First-principles data

[HSE06+D3] triclinic AlIn2Se3 [P1, #1], free-standing 2D crystal, 1 layer: mean nearest-neighbor separation = 2.492 Å, out-of-plane distance between the outermost atoms = 5.162 Å, a-axis lattice constant = 6.784 Å
[WC] monoclinic Au7Ag3 [C2/m, #12]: electronic DOS in a window of about ±0.4 eV centered on the Fermi energy = 0.270 states/eV per atom